compound, symmetry, system, method, formation energy [eV]
ZrAuIn, F-43m, "neutral In vacancy defect, In-rich growth conditions", r2SCAN+rVV10, 4.0
ZrTeS, P3m1, "neutral S vacancy defect, S-rich growth conditions", r2SCAN+rVV10, 4.2